Within r²SCAN+rVV10, tetragonal WO3(001) grown on TiO2(112) [I4_1/amd] is found to have a work of separation of 1.30 J/m², a shortest distance across of 1.95 Å and an interface dipole of -0.301 eV. SiO2(001) [P4_12_12] grown on tetragonal Ba2OTe(001), lattice match 2 was studied in r²SCAN+rVV10, where its work of separation equals 0.519 J/m², its shortest distance across equals 2.50 Å and its interface dipole equals 1.62 eV. Within r²SCAN+rVV10, orthorhombic KNbO3(010) grown on rhombohedral BaTiO3(11-20) is found to have a work of separation of 2.62 J/m², a shortest distance across of 2.10 Å and an interface dipole of 0.396 eV. Within r²SCAN+rVV10, tetragonal SnO2(110) grown on rhombohedral CuInO2(01-12) is found to have a work of separation of 1.02 J/m², a shortest distance across of 2.15 Å and an interface dipole of 1.12 eV. orthorhombic YSi(001) grown on cubic Co2MnSi(110), lattice match 2 was studied in r²SCAN+rVV10, where its work of separation equals 2.45 J/m², its shortest distance across equals 2.30 Å and its contact potential equals -1.62 eV. monoclinic HfZrO4(001) [ferroelectric hafnia (100)] grown on orthorhombic SrSi6N8(010) was studied in r²SCAN+rVV10, where its work of separation equals 2.84 J/m², its shortest distance across equals 1.65 Å and its interface dipole equals -0.0973 eV. cubic ZnS(110) grown on cubic Ca3SnO(110) was studied in r²SCAN+rVV10, where its work of separation equals 1.47 J/m², its shortest distance across equals 2.64 Å and its interface dipole equals 2.57 eV. hexagonal BeO(10-10) grown on cubic InP(100) was studied in r²SCAN+rVV10, where its work of separation equals 0.802 J/m², its shortest distance across equals 2.22 Å and its interface dipole equals -0.201 eV.